Computed values

GGA-PBEsol gives orthorhombic B2 Fe3 Ni1 (Fmm2) (shear strain of +3.6% between the [100] and [010] directions) a net spin moment of 0.97 Bohr magnetons per atom.
GGA-PBE predicts that SrZrFe4 (F-43m) (at 16 GPa) (remark: doubtful) has a net spin moment of 0.98 Bohr magnetons per atom.